Relaxed structures from a DFT study of the aqueous cleavage of the Ge-Ge bond of GeH2(GeH3)-GeH3 (a cluster model of germanium) by HF; 2 further explicit waters

They can include metastable forms and fragments. Learned potentials proposed many of the starting structures.

The reactants' complex (1 F, 3 Ge, 13 H and 2 O atoms, singlet), relaxed in B3LYP-D4 in a continuum of water:
19
pbc="F F F"
Ge 1.768 0.409 -2.391
Ge -0.301 -0.614 -1.61
Ge -1.685 0.968 -0.377
F -2.06 -0.263 3.583
O 1.605 0.26 1.609
O -0.397 -1.45 2.234
H 2.537 -0.538 -3.337
H 1.468 1.715 -3.155
H 2.694 0.753 -1.205
H -1.103 -1.128 -2.828
H 0.028 -1.845 -0.736
H -0.86 1.74 0.674
H -2.845 0.256 0.35
H -2.289 2.001 -1.353
H -1.387 -0.738 3.016
H 1.158 1.078 1.337
H 2.098 -0.013 0.818
H 0.349 -0.843 1.978
H -0.778 -1.749 1.393

The products' complex (1 F, 3 Ge, 13 H and 2 O atoms, singlet), relaxed in B3LYP-D4 in a continuum of water:
19
pbc="F F F"
Ge -1.634 1.271 -0.819
Ge 0.516 0.577 -1.721
Ge 1.564 0.607 2.294
F 1.431 2.196 -1.712
O -0.547 -1.758 -1.776
O -0.619 -2.245 0.937
H -1.514 2.693 -0.237
H -2.68 1.281 -1.953
H -2.111 0.313 0.285
H 1.478 -0.236 -0.847
H 0.606 0.275 -3.224
H 1.723 0.924 3.793
H 0.096 0.801 1.882
H 1.982 -0.851 2.037
H 2.46 1.551 1.474
H -1.457 -1.754 -2.111
H -0.625 -1.991 -0.819
H -0.974 -1.411 1.284
H 0.306 -2.244 1.234
